First-principles data

DFT (r2SCAN) predicts that As on O's site in ZnInGaO4 in R3m (ordered model, (1 Ga + 3 Zn)-coordinated O site, neutral, 1 unpaired electron) has a smallest eigenvalue of the on-site force-constant matrix of As of 10.5 eV/Å², an on-site IFC of As (intermediate axis) of 13.4 eV/Å² and an on-site force constant of As along the stiffest direction of 13.8 eV/Å². DFT-PBEsol gives a substitutional arsenic impurity at the zinc site in zinc-blende ZnTe (charge state +1) (remark: from a small supercell, whose images affect the defect strongly) a diagonal element of the isotropic on-site force-constant matrix of As of 6.4 eV/Å².